[r2SCAN + defect scattering theory] HfSi (space group Pnma, No. 62), O in an interstitial position adjacent to a Hf vacancy (remark: not checked against measurements; only the initial slope, as a whole at.% may add far less; spin-orbit coupling would change it): direction-averaged residual resistivity per atomic percent in the dilute limit = 116 μΩ cm per at.%, specific residual resistivity along the a axis (dilute limit) = 120 μΩ cm per at.%, specific residual resistivity along the b axis (dilute limit) = 105 μΩ cm per at.%, out-of-plane (c-axis) residual resistivity per at.%, dilute limit = 124 μΩ cm per at.%